Simulation summary

Rb₂YBiO₄ (P2/m) by HSE06 -> calculated minimum direct band gap 3.41 eV, calculated energy gap including spin-orbit interaction 2.53 eV, calculated min. direct gap (incl. SOC) 2.96 eV
LiFeV(P₂O₇)₂ (P1) by HSE06 -> calculated minimum direct band gap 3.04 eV
CH6N6O5 (P-1) by HSE06 -> calculated minimum direct band gap 4.81 eV, calculated energy gap including spin-orbit interaction 4.79 eV
RbMnSbTe₃ (P2₁/m) by r²SCAN+rVV10 -> calculated minimum direct band gap 1.46 eV, calculated energy gap including spin-orbit interaction 1.12 eV
C₁₀H₁₃BiCl₂O₂ (P1̄) by HSE06 -> calculated minimum direct band gap 4.37 eV, calculated energy gap including spin-orbit interaction 3.91 eV, calculated min. direct gap (incl. SOC) 3.92 eV
TlPbFeF6 (P3) by HSE06 -> calculated minimum direct band gap 3.84 eV, calculated energy gap including spin-orbit interaction 3.75 eV
TaIrSe₄ (Pmn2₁) by HSE06 -> calculated minimum direct band gap 0.74 eV, calculated energy gap including spin-orbit interaction 0.60 eV, calculated min. direct gap (incl. SOC) 0.60 eV
Rb₃Ho₃PaS₈ (R3̄m) by HSE06 (remark: 4f levels left out) -> calculated minimum direct band gap 1.85 eV
Yb₃SbBr₃ (Pm3̄m) by HSE06 -> calculated minimum direct band gap 1.39 eV, calculated energy gap including spin-orbit interaction 1.12 eV, calculated min. direct gap (incl. SOC) 1.12 eV
K2Ag2SnSe4 (P2/c) by HSE06 -> calculated minimum direct band gap 1.79 eV, calculated energy gap including spin-orbit interaction 1.74 eV, calculated min. direct gap (incl. SOC) 1.74 eV [expt.: K2Ag2SnSe4 (monoclinic): band gap 1.8 eV (single crystal)]
Ca2NpHfN4 (P2/m) by HSE06 -> calculated minimum direct band gap 0.91 eV
6H-PbI₂ by HSE06 -> calculated minimum direct band gap 2.94 eV, calculated energy gap including spin-orbit interaction 2.05 eV, calculated min. direct gap (incl. SOC) 2.05 eV [expt.: PbI2 (P-3m1): band gap 2.3 eV; PbI2 (hexagonal, P-3m1): band gap 2.3 eV (300 K, direct)]